beta-TiCu4, (001) facet, 6.4 Å thick
functional: BEEF-vdW
calculated band gap: 0.00 eV

Ni4CuSe8 (F-43m, cubic)
functional: DFT-HSE06
calculated band gap: 0.00 eV

SrY4Rh5 (P4/mmm, tetragonal), (110) facet, 9.6 Å thick
functional: DFT-PBEsol
calculated band gap: 0.00 eV

LuScO2 (R-3m, rhombohedral), (11-20) facet, 8.6 Å thick
functional: DFT-HSE06
calculated band gap: 0.00 eV

Sc8Se6Te5S (Pm, monoclinic)
functional: rev-vdW-DF2
calculated band gap: 0.34 eV

LaScNi2Si2 (P-3m1, trigonal), (11-20) facet, 4.1 Å thick
functional: HISS
calculated band gap: 0.00 eV

AlB3N2P2 (Cm, monoclinic)
functional: HSE06+D3
calculated band gap: 2.58 eV

wurtsalt ZnZrN2 (P3m1), (11-20) surface, 9.8 Å film
functional: DFT (LDA)
calculated band gap: 2.16 eV

TaRu3Si2 (P4/mmm, tetragonal), (110) facet, 8.2 Å thick
functional: optB88-vdW
calculated band gap: 0.00 eV

TiCoNi2Al2, (010) film, about 12 Å thick (on the ordered crystal's own axes)
functional: DFT (LDA)
calculated band gap: 0.00 eV

Nb5Pd4Au (P4/mmm, tetragonal)
functional: HISS
calculated band gap: 0.00 eV

TaV4Ga3 (Immm), (100) surface, 8.5 Å film
functional: DFT-r2SCAN
calculated band gap: 0.00 eV

CuBiO2 (C2/m, monoclinic), (010) facet, 3.6 Å thick
functional: HISS
calculated band gap: 3.32 eV

SnTe (Fmmm, orthorhombic)
functional: HISS
calculated band gap: 0.00 eV
expt.: SnTe (phase not stated): band gap = 0.3 eV (4 K, approximate)

NaLiZnO2 (C2/m)
functional: DFT-HSE06
calculated band gap: 3.42 eV

pucherite (BiVO4), (010) facet, 5.9 Å thick
functional: rMS-RPBEl
calculated band gap: 3.07 eV

Co2NiAl (I-4m2, tetragonal), (100) facet, 7.3 Å thick
functional: PBEsol+DMFT
calculated band gap: 0.00 eV

Y8IrZn2 (C2/m, monoclinic), (100) facet, 8.4 Å thick
functional: DFT-r2SCAN
calculated band gap: 0.00 eV

CaAg2GeS4 (I222, orthorhombic)
functional: HSE12s
calculated band gap: 1.43 eV

Sr5Mg4Zn (P4/mmm), (101) surface, 15.9 Å film
functional: DFT-r2SCAN
calculated band gap: 0.00 eV

GeSb2Se4 (R3m, rhombohedral), nanosheet, 1 ML
functional: HSE03
calculated band gap: 0.31 eV

Sr2TiMoO6 (P4/mmm)
functional: HSE12s
remark: doubtful: a missing or small moment may come from starting with too little spin, or none
calculated band gap: 0.00 eV

K2Li2SnTe4 (Fmm2, orthorhombic), (110) facet, 13.0 Å thick
functional: DFT-HSE06
calculated band gap: 2.03 eV

In2Ga3Sb5 (I-4m2, tetragonal), (100) facet, 8.9 Å thick
functional: DFT-HSE06
calculated band gap: 1.02 eV
expt.: bulk Ga0.6In0.4Sb (alloy, F-43m): band gap = 0.4 eV (polycrystal, 300 K, electrical and optical)

WMo2ReS8 (Cm, monoclinic), nanosheet, 2L
functional: rev-vdW-DF2
calculated band gap: 0.00 eV

K2NaCrH6 (Fm-3m, cubic), (110) facet, 11.4 Å thick
functional: AM05
calculated band gap: 1.62 eV

MgS (P6_3mc, hexagonal), (10-10) facet, 3.5 Å thick
functional: HSE06@PBE
calculated band gap: 2.13 eV

AuZn (P213)
functional: HISS+SOC
calculated band gap: 0.00 eV
expt.: AuZn (CsCl type, Pm-3m): band gap = 0 eV (a metal, no gap)

CaMgP2Te5Se (P1)
functional: HSE06+D3
calculated band gap: 2.04 eV

AgAu3Sn (C2/c, monoclinic), (110) facet, 9.1 Å thick
functional: OFR2
calculated band gap: 0.00 eV

CoPtCuAl5, (110)-oriented film, thickness ≈ 8 Å
functional: DFT-HSE06
calculated band gap: 0.00 eV

Sn6CuAg5 (R-3, rhombohedral)
functional: AM05
calculated band gap: 0.00 eV